formula & system & method & remark & result \\
\hline
amorphous indium-gallium oxide (3:1 In:Ga) & In atom (bonded to 6 O; 2.82 Å from the defect) at interstitial H (charge +1; as a hydroxyl; nearest metals In at 2.4 Å, In at 2.6 Å, In at 2.6 Å, In at 2.8 Å and In at 2.9 Å) & HSE06 on r2SCAN geometries & such values missed their lab check, which had only other elements; a learned potential made the glass & ¹¹⁵In C_Q -208 MHz \\
amorphous In-Zn oxide (In:Zn = 2:1) & In atom (bonded to 6 O; 3.48 Å from the defect) at interstitial H (charge +1; as a hydroxyl; nearest metals In at 2.6 Å, In at 2.6 Å, In at 2.9 Å, In at 3.4 Å and In at 3.5 Å) & LAK on r2SCAN geometries & such values missed their lab check, which had only other elements; a learned potential made the glass & ¹¹⁵In C_Q 149 MHz \\
amorphous In-Ga-Zn-O (In:Ga:Zn = 4:1:1) & In atom (bonded to 6 O; 3.90 Å from the defect) at an O vacancy holding one H (charge +1; as H on metal; the missing O was bonded to 4 In; nearest metals In at 2.1 Å, In at 2.3 Å, In at 2.5 Å, In at 2.6 Å and Ga at 3.3 Å) & r²SCAN & such values missed their lab check, which had only other elements; a learned potential made the glass & ¹¹⁵In C_Q -165 MHz; electric field gradient asymmetry parameter 0.86 \\
amorphous indium-gallium oxide (1:2 In:Ga) & In atom (bonded to 5 O at 2.07 to 2.23 Å), pristine structure from quench run 4 & r²SCAN & such values missed their lab check, which had only other elements; a learned potential made the glass & ¹¹⁵In C_Q -206 MHz; electric field gradient asymmetry parameter 0.79 \\
amorphous In-Ga-Zn-O (In:Ga:Zn = 10:1:1) & In atom (bonded to 5 O at 2.07 to 2.27 Å), pristine structure from quench run 7 & r²SCAN & such values missed their lab check, which had only other elements; a learned potential made the glass & ¹¹⁵In C_Q 162 MHz; electric field gradient asymmetry parameter 0.51 \\
amorphous In-Ga-Zn oxide (In:Ga:Zn = 3:1:1) & In atom (neighbours O at 2.11, 2.15, 2.29, 2.34 and 2.60 Å; H at 1.94 Å; nearest metal Ga at 3.38 Å; 1.94 Å from the defect) at an O vacancy holding two H (charge 0; as two H on metals; the missing O was bonded to 4 In; nearest metals In at 2.1 Å, In at 2.2 Å, In at 2.4 Å, In at 2.6 Å and In at 3.8 Å) & LAK on r2SCAN geometries & such values missed their lab check, which had only other elements; a learned potential made the glass; the structure isn't a minimum in HSE06 & ¹¹⁵In C_Q -247 MHz; electric field gradient asymmetry parameter 0.78 \\
amorphous In-Ga-Zn oxide (In:Ga:Zn = 2:3:1) & In atom (bonded to 6 O; 3.03 Å from the defect) at interstitial H (charge -1; as H on metal; nearest metals In at 1.7 Å, In at 3.0 Å, Ga at 3.1 Å, Ga at 3.3 Å and Ga at 3.6 Å) & r²SCAN & such values missed their lab check, which had only other elements; a learned potential made the glass; usually not the lowest form at this charge & ¹¹⁵In C_Q 102 MHz; electric field gradient asymmetry parameter 0.61 \\
amorphous indium-gallium oxide (1:1 In:Ga) & In atom (bonded to 5 O; 3.66 Å from the defect) at interstitial H (charge +1; as a hydroxyl; nearest metals In at 2.5 Å, Ga at 2.5 Å, Ga at 2.7 Å, Ga at 3.1 Å and Ga at 3.1 Å) & HSE06 on r2SCAN geometries & such values missed their lab check, which had only other elements; a learned potential made the glass; includes a lasting rearrangement of the glass & ¹¹⁵In C_Q 92 MHz \\
amorphous indium-gallium oxide (2:1 In:Ga) & In atom (bonded to 5 O; 2.52 Å from the defect) at interstitial H (charge -1; as H on metal; nearest metals Ga at 1.6 Å, In at 2.5 Å, In at 2.8 Å, In at 3.0 Å and Ga at 3.2 Å) & HSE06 on r2SCAN geometries & such values missed their lab check, which had only other elements; a learned potential made the glass; usually not the lowest form at this charge & ¹¹⁵In C_Q 177 MHz \\
amorphous indium-zinc oxide (5:1 In:Zn) & In atom (bonded to 4 O at 2.06 to 2.14 Å), pristine structure from quench run 5 & HSE06 on r2SCAN geometries & such values missed their lab check, which had only other elements; a learned potential made the glass & ¹¹⁵In C_Q 372 MHz \\
amorphous In$_{2}$O$_{3}$ (a-In$_{2}$O$_{3}$) & In atom (bonded to 6 O at 2.12 to 2.37 Å), pristine structure from quench run 6 & r²SCAN & such values missed their lab check, which had only other elements; a learned potential made the glass; the sign means little, as η is near 1 & ¹¹⁵In C_Q -110 MHz; electric field gradient asymmetry parameter 0.96 \\
amorphous In-Ga-Zn oxide (In:Ga:Zn = 3:2:1) & In atom (bonded to 5 O; 3.94 Å from the defect) at an O vacancy (charge +2; the missing O was bonded to 1 In, 2 Ga and 1 Zn; nearest metals In at 2.3 Å, Ga at 2.3 Å, Ga at 2.4 Å, Zn at 2.9 Å and Ga at 3.0 Å) & HSE06 on r2SCAN geometries & such values missed their lab check, which had only other elements; a learned potential made the glass & ¹¹⁵In C_Q -342 MHz \\
amorphous indium-gallium oxide (1:5 In:Ga) & In atom (bonded to 5 O at 2.10 to 2.40 Å), pristine structure from quench run 4 & HSE06 on r2SCAN geometries & such values missed their lab check, which had only other elements; a learned potential made the glass & ¹¹⁵In C_Q 217 MHz \\
amorphous In-Ga-Zn-O (In:Ga:Zn = 2:1:2) & In atom (bonded to 5 O and 1 H; to 6 O without the defect; 1.97 Å from the defect) at an O vacancy holding one H (charge +1; as H on metal; the missing O was bonded to 2 In and 1 Zn; nearest metals In at 2.0 Å, Zn at 2.1 Å, In at 2.1 Å, Zn at 2.9 Å and Ga at 3.6 Å) & r²SCAN & such values missed their lab check, which had only other elements; a learned potential made the glass & ¹¹⁵In C_Q -40 MHz; electric field gradient asymmetry parameter 0.53 \\
amorphous InGaZnO$_{4}$ (a-InGaZnO$_{4}$) & In atom (bonded to 5 O; 3.25 Å from the defect) at an O vacancy holding one H (charge -1; as H on metal; the missing O was bonded to 1 Ga and 3 Zn; nearest metals Zn at 1.6 Å, Zn at 1.8 Å, Ga at 1.9 Å, Zn at 2.0 Å and In at 3.4 Å) & HSE06 on r2SCAN geometries & such values missed their lab check, which had only other elements; a learned potential made the glass; metals trap two of the electrons, and in HSE06 such forms are almost never as stable as charge +1 & ¹¹⁵In C_Q -239 MHz \\